First-principles data

Al at a substitutional site in diamond cubic Si (defect charge -1, local symmetry Td) was studied in HSE06 at r2SCAN's lattice, where its ⟨d(Al–Si)⟩ (defect Al, 4 neighbors, 64-site cell, 1 k-point) equals 2.411 Å.
TiF4 on the bare (101) surface of anatase TiO2 (intact molecule, surface coverage 0.86 nm^-2) was studied in r2SCAN+rVV10 (remark: not checked against measurements), where its adsorbate binding energy Eb (more negative = stronger binding) equals -1.59 eV.
the gas-phase dissociative ionization e⁻ + Hf(CH2tBu)Cl3 → Hf(CH2tBu)Cl2⁺ (rearranged) + Cl + 2 e⁻ was studied in PBE0-D3(BJ)//ωB97X-D3(BJ) (remark: not checked against measurements), where its 0 K thermochemical threshold energy equals 11.44 eV.
Within B3LYP-D4/C-PCM, the third intermediate in the aqueous cleavage of the Si-N bond of Si(CH3)(NH2)2-NHSiH3 (a cluster model of SiCN) by HF (3 further explicit waters, etchant at 1 mol/L, associative path; at this point: adduct) is found to have a distance between the central Si and the leaving N of 1.741 Å, a new Si–O bond length of 1.658 Å and an angle θ between the newly formed bond and the bond to the leaving group (LG) of 121 deg.
Within ωB97M-V/C-PCM//B3LYP-D4 with no outer waters and a literature proton hydration energy, the solution-phase equilibrium [Al(OH)(H2O)5]²⁺ ⇌ [Al(OH)2(H2O)3]⁺ + H⁺ + H2O (solvent: water) (remark: the same calculation in ωB97M-V/SMD missed its lab check) is found to have an acid dissociation exponent at 25 °C of -3.5.
The reaction MoCl5 → MoCl4* + Cl* at a full inhibitor layer of 2,2,6,6-tetramethyl-3,5-heptanedione (enol) (bound by Hthd → C11H19O2* + ½ H2; 1.3 per nm²), less one molecule per cell, on bare W(110) (1.48 nm² cell, gas at 10 Pa) was studied in transition-state theory on optB88-vdW//r2SCAN+rVV10 (remark: not checked against measurements; an unconfirmed saddle; with estimated vibrations), where its log10 of the reaction probability per impingement at T = 400 °C equals 0.0.
Within PBEsol, an O vacancy in a stack of amorphous HfO2 between TiN(111) electrodes with 5.2 more O per nm² (1.6 Å from the electrode's outer plane at interface 2, at a site bonded to 3 Hf + 3 Ti, 8.6×10¹³ per cm²) (remark: one site in one model; the oxide holds a little charge at the Fermi level; only its sign was checked against measurements) is found to have an electron barrier shift (positive for an increase in effective work function) of -0.12 eV.
Within HSE06 on r2SCAN geometries, an O atom (bonded to 2 In and 2 Zn at 1.96 to 2.46 Å) in amorphous In-Zn-O with In:Zn = 1:2 (defect-free, melt-quenched sample 2) (remark: such values missed their lab check; a learned potential made the glass) is found to have a ¹⁷O C_Q of 3.58 MHz.
the gas-phase reaction Ir(acac)(CO)2 → Ir(CO)2 + acac (acac: acetylacetonate) was studied in CCSD(T)//PBE0-D3(BJ) (remark: not checked against measurements; spin-orbit coupling is treated only roughly), where its molar enthalpy of reaction at 298 K equals 439.6 kJ/mol.
Au_6 on β-Mo2N-structured tetragonal W2N(001), bare surface (lowest-energy geometry found, no chemical reaction with the support) was studied in PBEsol (remark: the same calculation in r2SCAN+rVV10 missed its lab check; the surface is metastable, as it has a lower form; the flat form isn't level), where its Eb = [n E_adatom/slab − E_cluster/slab − (n − 1) E_slab]/n equals -0.10 eV, its energy required to detach a single atom from the cluster onto the bare surface as an isolated adatom equals -0.52 eV, its energy per atom relative to the bulk metal equals -0.37 eV, its binding energy per atom relative to free atoms (positive = bound) equals 4.10 eV, its energy to split into supported clusters of 4 and 2 atoms equals 1.14 eV and its energy to split into supported clusters of 3 and 3 atoms equals 0.58 eV.
a bilayer of MoSSe (S-Mo-Se from the bottom) on MoSSe (Se-Mo-S from the bottom) in AbA CbC stacking (sites lettered from the bottom, anions in capitals) was studied in r2SCAN+rVV10 (remark: not checked against measurements), where its zone-center VBM energy with the top-side vacuum level set to zero equals -4.895 eV, its fraction of the VBM state localized on layer 1 from the bottom equals 50 %, its fraction of the VBM state localized on layer 2 from the bottom equals 50 %, its CB edge position (K point) vs. top vacuum level equals -3.837 eV, its layer-projected weight of the conduction band minimum (CBM) on layer 1 from the bottom equals 50 % and its layer-projected weight of the conduction band minimum (CBM) on layer 2 from the bottom equals 50 %.
Within r2SCAN+rVV10, the 6-cation-layer free-standing (001) slab of α-PbO2-structured SnO2 (Pbcn) (orientation given in the axes of a 4.7 × 5.7 × 5.2 Å cell, both faces clean) (remark: not checked against measurements) is found to have a mean bond length in cation plane 1 from each surface, averaged over both sides of 2.042 Å, a mean bond length in cation plane 2 from each surface, averaged over both sides of 2.060 Å and a mean bond length in cation plane 3 from each surface, averaged over both sides of 2.066 Å.
An O atom (bonded to 3 In; 2.50 Å from the defect) at an O vacancy (charge 0; the missing O was bonded to 3 In and 1 Ga; nearest metals In at 1.7 Å, In at 2.2 Å, Ga at 2.2 Å, In at 2.3 Å and Ga at 3.5 Å) in amorphous InGaZnO4 was studied in LAK on r2SCAN geometries (remark: such values missed their lab check; a learned potential made the glass; it may ionize in a larger cell), where its ¹⁷O C_Q equals 5.54 MHz.
the reaction cyclo[C(CH2CH3)CH2CH2CHCH]* → EtCpH* + H* on Ir(211) (EtCpH: 1-ethylcyclopentadiene) was studied in optB88-vdW//rev-vdW-DF2 (remark: the same calculation in rev-vdW-DF2 missed its lab check), where its activation energy from the adsorbed reactant equals 0.27 eV.
The reaction O-[C4H12NSi]* + Ru(EtCp)2 → O-Ru(EtCp)* + [C4H12NSi]EtCp* (Ru(EtCp)2 = bis(ethylcyclopentadienyl)ruthenium) at a full inhibitor layer of bis(dimethylamino)dimethylsilane (bound by SiMe2(NMe2)2 + H* → SiC4H12N* + C2H7N; 2.3 per nm²), less one molecule per cell, on hydroxylated m-ZrO2(-111) with 4.5 bridging OH/nm² (1.33 nm² supercell) was studied in HSE06-D3(BJ)//r2SCAN+rVV10 (remark: not checked against measurements; from a constrained structure, not a true saddle), where its ETS relative to the separated reactants equals 5.93 eV and its surface reaction barrier starting from the adsorbed state equals 7.28 eV.
Within transition-state theory on r2SCAN+rVV10 with PBEsol's prefactor, an isolated Rh adatom at an Sn-alloyed B-type step edge on Rh(111) (Sn in alternate edge sites) (remark: this method missed its lab check on barriers; the adatom is metastable, as it's lower once it enters or rearranges the surface; the slab's magnetism may be an artefact; the added element's arrangement is assumed) is found to have a periphery-diffusion hopping rate per path along the foot of the step at 25 °C of 18 s⁻¹, a periphery-diffusion hopping rate per path along the foot of the step at 100 °C of 3000 s⁻¹, a periphery-diffusion hopping rate per path along the foot of the step at 250 °C of 1e+06 s⁻¹ and a periphery-diffusion hopping rate per path along the foot of the step at 400 °C of 2.5e+07 s⁻¹.
The reaction O-H* + Ru(cymene)(chd) → O-Ru(chd)(cymene·H)* (Ru(cymene)(chd) = (1,3-cyclohexadiene)(p-cymene)ruthenium) on Cu2O(100) with 5.6 bridging OH/nm² (model of native copper oxide) (10 Pa gas pressure, 1.43 nm² cell) was studied in transition-state theory on r2SCAN+rVV10 (remark: this method missed its lab check on sticking probabilities; a lower path may exist; crowded by its periodic images; the product can fall back, so it assumes a further step that takes 1 s; with estimated vibrations), where its log10(net TOF / s⁻¹) at 150 °C, without competing reactions equals -17.0, its log10(net TOF / s⁻¹) at 250 °C, without competing reactions equals -16.5, its log10(net TOF / s⁻¹) at 350 °C, without competing reactions equals -16.5 and its log10(net TOF / s⁻¹) at 450 °C, without competing reactions equals -16.5.
Within LAK on r2SCAN geometries, an O atom (bonded to 2 In and 1 Zn at 1.96 to 2.12 Å) in In-Ga-Zn oxide (amorphous, 4:1:1 metal atomic ratio) (defect-free, melt-quenched sample 2) (remark: such values missed their lab check; a learned potential made the glass) is found to have a ¹⁷O C_Q of 5.53 MHz.
Within harmonic transition-state theory on rev-vdW-DF2, the splitting of cyclo[C(CH3)(SiH3)CHCHCHCH] into cyclo[C(CH3)(SiH2)CHCHCHCH] and atomic hydrogen on silicon-terminated PtSi(011) (all species adsorbed, axes b < a < c) (remark: this method missed its lab check on barriers; the barrier may be too low, as DFT didn't follow the whole path) is found to have a log10 of the forward rate constant in s⁻¹ at 200 °C of 9.2, a log10 of the forward rate constant in s⁻¹ at 300 °C of 9.7, a log10 of the forward rate constant in s⁻¹ at 400 °C of 10.0, a log10 of the reverse rate constant in s⁻¹ at 300 °C, per site at unit coverages of -0.1 and a reactive sticking coefficient at 300 °C (log10) of 0.0.
the reaction Ru(tmm)* + O* → Ru(CH2C(CH)CH2)* + OH* on Ru(10-11) (tmm: trimethylenemethane) was studied in rev-vdW-DF2 (remark: this method puts whole depositions too far uphill), where its reaction energy relative to isolated adsorbed species, without coadsorbate interactions equals 0.32 eV.
The reaction Si-O + HF → Si-F + H-O of one molecule with one Si-O bond in amorphous SiO2 of ordinary density, built by bond switching (at one 1.63 Å bond picked as typical, with the attacked Si bonded to 4 O, and the leaving O to 2 Si at an angle of 130° to the bond, with the molecule beside it, before it reacts) was studied in r2SCAN+rVV10 (remark: the glass is a bond-switching model), where its Bader charge on Si at the site of attack equals 3.27 e, its Bader charge q(O) of the leaving atom equals -1.63 e, its Bader charge on the F atom of the molecule equals -0.80 e and its atoms-in-molecules (AIM) net charge of the transferred hydrogen equals 0.76 e.
Within RPBE//rev-vdW-DF2, the reaction ring-C6* → chain-C6* on Al/Ir-terminated IrAl(110) (chain-C6: a chain of bare carbon atoms, ring-C6: a ring of bare carbon atoms) is found to have an activation energy from the adsorbed reactant of 0.62 eV.
interstitial C at the coincidence interface of NiAl(110) with Ta-terminated WC-type TaN(0001) (one solute atom per 1.51 nm², matched at 13:20 surface cells, rotated by 16.1°, TaN strained by 1.5% and -0.6%) was studied in r2SCAN (remark: not checked against measurements; an idealized interface, with no sites tried inside the TaN; a lower, rearranged form isn't counted; the host has moments that may be an artifact; the conductor would break within itself first), where its free-surface segregation energy from an interstitial site in bulk NiAl (negative if bound), solute on the TaN fracture surface equals -3.63 eV.
Within r2SCAN + harmonic transition-state theory, a Si dangling bond (backed by two N and one O) near the interface of Si4O5N2 on Si(001) (4.1 Å into the amorphous Si4O5N2 from interface 1, total charge 0, reaction: Si-F + H2O → Si-OH + HF) (remark: one path at one site in one model; an end point may not be fully relaxed; only H's modes are counted; no tunnelling; not checked against measurements) is found to have a forward-rate isotope ratio, H over D, at T = 125 °C of 3.9 and a forward-rate isotope ratio, H over D, at T = 400 °C of 2.5.
the reaction Al(CH3)Br2* → Al(CH3)Br* + Br* on Al-terminated Al3Ti(110) was studied in harmonic transition-state theory on RPBE//rev-vdW-DF2, where its log10 of the forward rate constant in s⁻¹ at 200 °C equals 11.2, its log10 of the forward rate constant in s⁻¹ at 300 °C equals 11.4, its log10 of the forward rate constant in s⁻¹ at 400 °C equals 11.6, its log10 of the reverse rate constant in s⁻¹ at 300 °C, per site at unit coverages equals 11.6 and its reactive sticking coefficient at 300 °C (log10) equals 0.0.
Within r2SCAN, an In atom (bonded to 6 O; 3.43 Å from the defect) at an O vacancy (charge +2; the missing O was bonded to 3 In; nearest metals In at 1.9 Å, In at 2.1 Å, In at 2.6 Å, Zn at 2.9 Å and Zn at 3.3 Å) in amorphous In-Zn-O with In:Zn = 1:1 (remark: not checked against measurements; a learned potential made the glass; without the cell's charged background, about 0.2 eV higher per unit of positive charge; with the core hole its sign may differ) is found to have an In 1s XPS binding energy shift (initial-state approximation) referenced to the mean of all In sites in the defect-free film of 0.01 eV and an initial-state indium 1s core-electron binding energy minus that of the same atom without the defect of 0.28 eV.
Within RPBE//r2SCAN+rVV10, the etch step *HfBr3 + HBr(g) → *HfBr3-Br + H (on 1 O) (HBr splitting its H-Br bond; once the site has reacted with 3 HBr) on bare a-HfO2 slab (1.19 nm² surface cell) (remark: not checked against measurements; a higher saddle may lie on the way; a lower path may exist; a surface atom is also pulled from its site; one patch of a glass that a learned potential made; the saddle covers only a later part of the step; the saddle may be that of another motion) is found to have a reaction barrier with respect to the path's starting point of 0.00 eV, a transition state energy with respect to the separated reactants of -0.97 eV and a maximum energy climb along the reaction path, from any state to a later one of 0.12 eV.
Interstitial S diffusion in Al2Cu (I4/mcm) (parallel to [001] (fastest direction), S2 pressure of 1 bar, dilute-solution approximation, ignoring compound precipitation) was studied in r2SCAN+rVV10 + harmonic transition-state theory on rescaled r2SCAN geometries and vibrations (remark: not checked against measurements; beyond the dilute limit, so only a formal value), where its common logarithm of the permeability coefficient in atoms per metre per second at 100 °C equals 4.7.
Within LAK + Boltzmann transport, MnP-structured NiSi(010) dosed with 7.9 F atoms per nm² at random positions and annealed (sample-averaged (N = 2), 114 Å² surface area per cell) (remark: the same calculation in r2SCAN missed its lab check on pure metals) is found to have a complement of the specularity parameter, 1 - p (0 for specular scattering) of 0.780, a resistivity increase due to surface scattering times film thickness, per surface, for thick films, averaged over the direction of current flow of 16.96 μΩ cm nm, a resistivity increase due to surface scattering times film thickness, per surface, for thick films carrying current along [100] of 13.85 μΩ cm nm and a resistivity increase due to surface scattering times film thickness, per surface, for thick films carrying current along [001] of 20.07 μΩ cm nm.
N-covered CoSi2(110) surface with Co/Si termination (atomic N adlayer) (surface cell area 1.21 nm²) was studied in RPBE//rev-vdW-DF2 (remark: not checked against measurements; lies above a mixture of thinner and denser layers in rev-vdW-DF2), where its ΔEf per adsorbate at 2.5 nm^-2 vs. N2(g), mean equals 0.08 eV.
Within PBE0-D3(BJ)//ωB97X-D3(BJ), the bimolecular gas-phase addition step NH3 + WO2Cl2 → WO(NH2)(OH)Cl2 (remark: not checked against measurements) is found to have an enthalpy change from reactants to products at 298 K of -13.2 kJ/mol.
Nb at a substitutional site in cubic diamond (C) was studied in r2SCAN, where its shortest Nb–C separation, defect charge +1 equals 1.83 Å, its off-center displacement of Nb (charge state +1) equals 0.52 Å, its shortest Nb–C separation, defect charge 0 equals 1.85 Å, its off-center displacement of Nb (charge state 0) equals 0.10 Å, its shortest Nb–C separation, defect charge -1 equals 1.87 Å and its off-center displacement of Nb (charge state -1) equals 0.02 Å.